DFT results

Crystal & Space group & System & Functional & Remark & Result & observed \\
\hline
trigonal Ba1 O1 S1 Zn1 & P3m1, no. 156 & Cl_O defect, 1 in 9 & vdW-DF-C09 & - & calculated largest E_g near the Fermi energy 1.863 eV; calculated electronic gap between occupied and empty levels 0.000 eV & undoped Ba1 O1 S1 Zn1 (orthorhombic): band gap 3.9 eV \\
monoclinic Cl6 Ti1 V1 & C2/m, no. 12 & Mn_V defect, 1 in 4 & rVV10 & doubtful & calculated largest E_g near the Fermi energy 0.334 eV & - \\
tetragonal Ba3 N2 O1 Zn1 & P4/mmm, no. 123 & Si_N defect, 1 in 8 & HISS & - & calculated largest E_g near the Fermi energy 0.995 eV; calculated electronic gap between occupied and empty levels 0.000 eV; total magnetization of the cell 1 Bohr magnetons; largest atomic spin magnetic moment 0.227 Bohr magnetons & - \\
rhombohedral BaBiO3 & R-3 & - & HISS & - & calculated largest E_g near the Fermi energy 1.552 eV; calculated electronic gap between occupied and empty levels 1.552 eV & - \\
wurtzite GaN & P63mc & Hf substituting for Ga, 1 in 18 & TASK & - & calculated largest E_g near the Fermi energy 2.948 eV; calculated electronic gap between occupied and empty levels 0.000 eV & undoped GaN (2H, P63mc): band gap 3.4 eV \\
melilite-type Ba2FeGe2O7 & - & - & HISS & doubtful & calculated largest E_g near the Fermi energy 3.374 eV & - \\
monoclinic Cl2 Mn1 N2 & C2/m, no. 12 & - & r2SCAN & not the ground state & calculated largest E_g near the Fermi energy 2.866 eV; calculated electronic gap between occupied and empty levels 2.866 eV & - \\
In2Ga3Al2P7 & R3m & Tl substituting for In (site 1 of 2), 16.7% Tl & r2SCAN50 & - & calculated largest E_g near the Fermi energy 3.825 eV; calculated electronic gap between occupied and empty levels 3.825 eV & - \\
rhombohedral Pt1 S7 Sn3 Te1 & R3m, no. 160 & - & BLYP & - & calculated largest E_g near the Fermi energy 0.426 eV; calculated electronic gap between occupied and empty levels 0.426 eV & - \\
triclinic Sc2 Te3 & P-1, no. 2 & Bi_Te defect (4-fold site), 1 in 18 & HSE06 & - & calculated largest E_g near the Fermi energy 0.533 eV; calculated electronic gap between occupied and empty levels 0.000 eV & - \\
Ga5Al2As2Sb5 & P1 & neutral As-on-Sb antisite (site 2 of 5), 28-atom cell & GW (G0W0@r2SCAN) & - & calculated largest E_g near the Fermi energy 0.927 eV; calculated electronic gap between occupied and empty levels 0.927 eV & - \\
Cs2ZrI3Cl3 & Fmm2 & - & SCAN & - & calculated largest E_g near the Fermi energy 2.291 eV; calculated electronic gap between occupied and empty levels 2.291 eV & - \\